diamond cubic Si (Fd-3m), Pt on Si's site, charge +1, spin 1/2, about C3v symmetry, nucleus: Si with 4 Si at 2.35 to 2.37 Å, 6.04 Å from the atom with the most spin, mean of 3 alike; HSE (remark: the isotropic part lacks core polarization); ²⁹Si isotropic hf coupling (Axx + Ayy + Azz)/3: -22.6 MHz; silicon-29 dipolar hyperfine coupling constant (A∥ − A_iso)/2: -5.24 MHz